Computed values

Al<sub>5</sub>Ru (I4/mcm, tetragonal) / SevenNet-l3i5 (machine-learned potential) / formation energy from the elements -0.41 eV/atom
Ge<sub>5</sub>S<sub>4</sub>Te (R-3m, rhombohedral) / r²SCAN / formation energy from the elements -0.10 eV/atom
Sn<sub>2</sub>Au<sub>2</sub>Ba (I4/mmm, tetragonal) / r²SCAN+SOC / formation energy from the elements -0.61 eV/atom
Au2CdSiSe2Te2 (Fmm2) / r²SCAN / formation energy from the elements -0.20 eV/atom
ZrAuGa2 (P4/mmm) / PET-OMAD-S (machine-learned potential) / formation energy from the elements -0.58 eV/atom
Pt2InSn (P4/mmm) / PBEsol / formation energy from the elements -0.32 eV/atom
SnAlCaH (P3m1, trigonal) / HSE06 / formation energy from the elements -0.41 eV/atom
ZnCaPN (P4/nmm, tetragonal) / HSE06 / formation energy from the elements -0.56 eV/atom
CaMg3Au4 (P4/mmm) / r²SCAN+D3(BJ)+SOC (remark: doubtful: it includes the strain energy of another functional's geometry) / formation energy from the elements -0.64 eV/atom
Mo<sub>7</sub>Ta (Im-3m, cubic) / MACE-MPA-0 (machine-learned potential) / formation energy from the elements -0.06 eV/atom
Rh<sub>7</sub>Ti (Fm-3m, cubic) / MACE-MPA-0 (machine-learned potential) / formation energy from the elements -0.31 eV/atom
ZrSb2 (I4/mcm) / PBEsol / formation energy from the elements -0.61 eV/atom
BeMgSe<sub>2</sub> (Cm, monoclinic) / rev-vdW-DF2 (remark: doubtful: it includes the strain energy of another functional's geometry) / formation energy from the elements -1.01 eV/atom
Mo<sub>2</sub>NbTa<sub>3</sub> (P4/mmm, tetragonal) / r²SCAN+rVV10 / formation energy from the elements -0.13 eV/atom
MoW<sub>2</sub>Ta (Pm, monoclinic) / r²SCAN+SOC / formation energy from the elements -0.08 eV/atom
SnPb<sub>4</sub>STe<sub>4</sub> (R-3m, rhombohedral) / PBEsol / formation energy from the elements -0.38 eV/atom
CuCo<sub>3</sub>Mo<sub>2</sub> (P-6m2, hexagonal) / PBEsol (remark: doubtful) / formation energy from the elements 0.20 eV/atom
Pb<sub>3</sub>Sr<sub>2</sub>BaSe<sub>4</sub>S<sub>2</sub> (C2, monoclinic) / HSE06 / formation energy from the elements -1.42 eV/atom
BeMg<sub>3</sub>As<sub>2</sub>O (P4/mmm, tetragonal) / r²SCAN / formation energy from the elements -0.87 eV/atom
Zr<sub>2</sub>VSe<sub>6</sub> (P-31m, trigonal) / r²SCAN+D3(BJ) / formation energy from the elements -1.28 eV/atom
HgMg<sub>3</sub>O<sub>4</sub> (C2/m, monoclinic) / TM / formation energy from the elements -2.11 eV/atom
Al<sub>6</sub>TeO<sub>12</sub> (R-3, rhombohedral) / mBEEF (remark: doubtful: it includes the strain energy of another functional's geometry) / formation energy from the elements -2.77 eV/atom
Cu2HgSiS4 (I-42m) / PBEsol+D3 / formation energy from the elements -0.50 eV/atom
MgPd2Ag (P4/mmm) / PBEsol / formation energy from the elements -0.40 eV/atom
AlMo<sub>2</sub>W (Ama2, orthorhombic) / PBEsol / formation energy from the elements -0.19 eV/atom
AuSCl (P-1, triclinic) / r²SCAN+rVV10 / formation energy from the elements -0.30 eV/atom
Ta4AuSiC2 (P-6m2) / LDA / formation energy from the elements -0.53 eV/atom
NbTl<sub>2</sub>FrS<sub>4</sub> (I-42m, tetragonal) / r²SCAN+D3(BJ)-ATM (remark: doubtful: it includes the strain energy of another functional's geometry) / formation energy from the elements -1.04 eV/atom
NbHfF<sub>6</sub> (Fm-3m, cubic) / SCAN+rVV10 (remark: doubtful: a missing or small moment may come from starting with too little spin, or none) / formation energy from the elements -3.19 eV/atom
Fe<sub>2</sub>AsPTe<sub>2</sub> (P-1, triclinic) / HSE06 / formation energy from the elements -0.03 eV/atom
Zn<sub>2</sub>CdBeS<sub>4</sub> (R3m, rhombohedral) / r²SCAN / formation energy from the elements -0.94 eV/atom
Ru<sub>7</sub>Ti (Fm-3m, cubic) / BLYP / formation energy from the elements -0.09 eV/atom